DFT results

## tetragonal CaAu3Ga4 [P4/mmm]
DFT-r2SCAN results
unscreened Drude ħω_p: 6.50 eV
minimum unscreened plasma energy over polarizations: 5.21 eV
lowest-energy plasmon: 12.38 eV
plasmonic quality factor −ε1/ε2 at 633 nm: 0.74
total solar absorptance of an opaque surface: 27 %
visible light transmittance of a 10 nm film: 26 %